Computed values

According to r2SCAN, a Zn atom (bonded to 4 O; 3.72 Å from the defect) at an O vacancy holding one H (charge +1; as H on metal; the missing O was bonded to 2 Ga and 1 Zn; nearest metals Ga at 1.7 Å, Zn at 2.0 Å, Ga at 2.9 Å, Zn at 3.1 Å and Ga at 3.4 Å) in amorphous Ga-Zn oxide (Ga:Zn = 1:5) (remark: such values missed their lab check; a learned potential made the glass) has a ⁶⁷Zn quadrupole coupling constant (C_Q) of 27.5 MHz and an electric field gradient asymmetry parameter of 0.38.
According to LAK on r²SCAN geometries, a Zn atom (bonded to 3 O; to 4 O without the defect; 1.87 Å from the defect) at an O vacancy (charge 0; the missing O was bonded to 4 Zn; nearest metals Zn at 1.6 Å, Zn at 1.8 Å, Zn at 1.9 Å, Zn at 2.1 Å and Zn at 3.5 Å) in amorphous In-Zn mixed oxide with a molar In-to-Zn ratio of 1:3 (remark: such values missed their lab check; a learned potential made the glass) has a ⁶⁷Zn quadrupole coupling constant (C_Q) of 16.2 MHz.